Calculated properties

Formula & Space group & experiment & Theory & Result \\
\hline
CrCoO$_{4}$ & F$\bar{4}$3m & - & r2SCAN+U & largest atomic magnetic moment 2.48 μB; magnetic polarization J 0.26 T; ferromagnetic stabilization energy relative to the lowest competing magnetic order 0.0 meV per magnetic atom \\
OsV$_{5}$Ge$_{2}$ & P$\bar{4}$m2 & - & r2SCAN & magnetization M 0.00 μB/atom \\
Li5MnN4 & Pmmn & - & PBE & enthalpy of formation -0.53 eV per atom \\
Ni$_{2}$O$_{3}$ & C2/m & - & r2SCAN+U & magnetization M 0.40 μB/atom \\
BiSrCs & P4/nmm & - & HSEsol & magnetization M 0.00 μB/atom \\
MnBeLi$_{3}$N$_{4}$ & P$\bar{4}$2m & - & PBE & magnetization M 0.00 μB/atom \\
KCsTe & Pnma & - & r2SCAN & average volume per atom 46.4 Å³/atom \\
IrPSe & Pca2$_{1}$ & - & r2SCAN & average volume per atom 16.6 Å³/atom \\
TaCr2B4P & P-6m2 & - & r2SCAN & largest atomic magnetic moment 1.96 μB; magnetic polarization J 0.00 T; absolute spin polarisation at the Fermi level 0.0 %; ferromagnetic stabilization energy relative to the lowest competing magnetic order -50 meV per magnetic atom \\
Cd$_{3}$LiCsO$_{4}$ & C2/m & - & r2SCAN & average volume per atom 16.0 Å³/atom \\
Ti$_{3}$CrO$_{8}$ & P$\bar{4}$m2 & - & r2SCAN+U & average volume per atom 11.2 Å³/atom \\
MoO$_{4}$H$_{2}$ & Fmm2 & MoO4H2 (P-1): formation enthalpy -1046 kJ/mol (white form) & r2SCAN+D4 & enthalpy of formation -1.60 eV per atom \\
AgMg$_{2}$La & R$\bar{3}$m & - & r2SCAN & magnetization M 0.00 μB/atom \\
AuTe2Cl & Cmcm, no. 63 & - & r2SCAN+rVV10 & enthalpy of formation -0.23 eV per atom \\
BeCN2 & Cmc21 & - & HSE06 & calculated E$_{g}$ 5.22 eV \\
SnBa$_{2}$Cl$_{6}$ & P31m & - & r2SCAN+rVV10 & magnetization M 0.00 μB/atom \\